At the WC level, GaN [#194] (remark: doubtful: it includes the strain energy of another functional's geometry) shows an energy difference ΔE with respect to the wurtzite phase of 576.8 meV/atom.